DFT results

When the monoclinic caustic soda (010) surface (No. 11) (thickness t = 8.4 Å) is calculated with r2SCAN meta-GGA, the E_vac − E_CBM is 1.13 eV.